{"compound": "Hf2Pd4Au3", "space_group": "C2/m, No. 12", "method": "DFT-r2SCAN", "volume [Å³ per atom]": 17}
{"compound": "RhGeTe", "space_group": "P2_1, No. 4", "method": "r2SCAN shifted to the HSE06 gap", "n(589 nm) at 36° from the a axis": 4.77, "RI at 589 nm (along b)": 4.77, "RI at 589 nm (11° from the c axis)": 4.74}
{"compound": "La3Ag2Zn", "space_group": "P4/mmm", "method": "DFT-r2SCAN", "CIELAB lightness": 79, "CIELAB a*": -4, "CIELAB b*": 3, "C*": 5}
{"compound": "ThNbN3", "space_group": "Cmcm, No. 63", "method": "DFT-r2SCAN", "effective mass of holes in the c direction [mₑ]": 0.44, "effective hole mass parallel to a [mₑ]": 0.89}
{"compound": "CoRuAs6", "space_group": "C2/m, No. 12", "method": "DFT-r2SCAN", "mean Bader basin volume V_Bader of Co [Å3]": 11.7, "mean Bader basin volume V_Bader of Ru [Å3]": 16.9, "mean Bader basin volume V_Bader of As [Å3]": 19.5}
{"compound": "V2Pd2C", "space_group": "R-3m", "method": "DFT-r2SCAN", "unscreened free-carrier plasma energy ħω_p [eV]": 4.87, "lowest of the three principal unscreened plasma energies [eV]": 2.96, "first (lowest) plasmon energy [eV]": 11.18, "percentage of solar radiation absorbed by an opaque slab [%]": 37, "daylight transmission at 10 nm thickness [%]": 16, "width of the photon-energy range with hyperbolic dispersion [eV]": 0.00}
{"compound": "Ga2Al2As2O9", "space_group": "Pbam", "method": "DFT-r2SCAN", "magnitude of CQ(Al) [MHz]": 4.48, "highest Al NQR frequency [MHz]": 1.29, "EFG Vzz (As) [×10²¹ V/m²]": -26.3, "As-site field-gradient asymmetry parameter": 0.01, "magnitude of CQ(As) [MHz]": 198, "highest As NQR frequency [MHz]": 98.8}
{"compound": "C6H10O6", "space_group": "C2, No. 5", "method": "r2SCAN+rVV10 shifted to the HSE06 gap", "threshold energy for direct absorption of 1 per micrometer [eV]": 6.08, "theoretical onset energy in excess of the band gap Eg [eV]": 0.01, "threshold energy for direct absorption of 10 per micrometer [eV]": 7.76, "direct optical absorption coefficient α at λ = 589 nm [per μm]": 0.00, "ideal solar cell efficiency for a 0.5 μm thick absorber with direct absorption only [%]": 0.0}
{"compound": "CsRbAuI", "space_group": "R3m", "method": "r2SCAN+rVV10", "conduction-band effective mass parallel to the ab plane [mₑ]": 0.53, "effective electron mass in the c direction [mₑ]": 0.34}
{"compound": "MnIr5", "space_group": "P2/m, No. 10", "method": "DFT-r2SCAN", "heat of formation [eV atom⁻¹]": -0.2}
{"compound": "MgZr2Sn", "space_group": "P4/mmm", "system": "119Sn Mössbauer spectrum", "method": "DFT-r2SCAN", "Sn Mössbauer isomer shift with respect to CaSnO3 or SnO2 [mm/s]": 1.57, "electric quadrupole splitting at the tin nucleus [mm/s]": 0.71, "EFG Vzz (Sn) [×10²¹ V/m²]": -8.57, "Sn-site field-gradient asymmetry parameter": 0.00}
{"compound": "MgAuIn", "space_group": "F-43m", "method": "DFT-r2SCAN", "reflectance trough wavelength [nm]": 440, "reflectance at the dip minimum [%]": 21}
{"compound": "La2NpTaN6", "space_group": "P21/c", "method": "DFT-r2SCAN", "volume [Å³ per atom]": 14}
{"compound": "Mg8Au3Bi2", "space_group": "Cmmm, No. 65", "method": "DFT-r2SCAN", "EFG Vzz (Bi) [×10²¹ V/m²]": 26.2, "Bi-site field-gradient asymmetry parameter": 0.05, "magnitude of CQ(Bi) [MHz]": 267, "highest Bi NQR frequency [MHz]": 44.6}
{"compound": "RaHf(BO3)2", "space_group": "R-3c, No. 167", "method": "r2SCAN shifted to the HSE06 gap", "n∞": 1.77, "high-frequency dielectric constant": 3.14, "refractive index at a wavelength of 589 nm": 1.79, "long-wavelength birefringence": 0.077, "birefringence at a wavelength of 589 nm": 0.081, "reciprocal dispersive power": 57}
{"compound": "Sr8In2Sn", "space_group": "C2/m, No. 12", "method": "DFT-r2SCAN", "average Sr Bader charge [e]": 1.10, "average In Bader charge [e]": -2.95, "average Sn Bader charge [e]": -2.90}
{"compound": "Rb2NaTmCl6", "space_group": "Fm-3m, No. 225", "method": "r2SCAN+rVV10", "bulk modulus B [GPa]": 25.5}
{"compound": "Gd4CrOS6", "space_group": "Cc, No. 9", "method": "DFT-r2SCAN", "mean combined spin moment of each Cr atom and the polarization it induces [Bohr magnetons]": 4}
{"compound": "TlCeSn2Br8", "space_group": "P2/m, No. 10", "method": "r2SCAN+U", "EFG Vzz (Tl) [×10²¹ V/m²]": -5.15, "Tl-site field-gradient asymmetry parameter": 0.55, "EFG Vzz (Sn) [×10²¹ V/m²]": -3.95, "Sn-site field-gradient asymmetry parameter": 0.40}
{"compound": "Li7N2Br", "space_group": "Cmmm, No. 65", "method": "DFT-r2SCAN", "b-axis electron effective mass [mₑ]": 0.35, "effective electron mass in the c direction [mₑ]": 0.35, "electron effective mass along the a axis [mₑ]": 0.45}
{"compound": "HfPd6Ga", "space_group": "P4/mmm, No. 123", "method": "DFT-r2SCAN", "5d orbital population per Hf atom (occupied states)": 2.7, "occupied Hf 5d band center relative to the Fermi level [eV]": -3.20, "4d orbital population per Pd atom (occupied states)": 9.3, "occupied Pd 4d band center relative to the Fermi level [eV]": -2.90, "4s orbital population per Ga atom (occupied states)": 1.3, "occupied Ga 4s band center relative to the Fermi level [eV]": -6.35}
{"compound": "CeGdPt6", "space_group": "P4/mmm, No. 123", "method": "DFT-r2SCAN", "EFG Vzz (Gd) [×10²¹ V/m²]": 0.36, "Gd-site field-gradient asymmetry parameter": 0.00, "magnitude of CQ(Gd) [MHz]": 11.2, "highest Gd NQR frequency [MHz]": 5.60}
{"compound": "Ba2MgZn4Sn3", "space_group": "P-4m2", "method": "DFT-r2SCAN", "5p orbital population per Sn atom (occupied states)": 4.0, "occupied Sn 5p band center relative to the Fermi level [eV]": -2.42}
{"compound": "Sr3BiO6", "space_group": "R-3", "method": "DFT-r2SCAN", "stiffness matrix element C15 [GPa]": -0.7}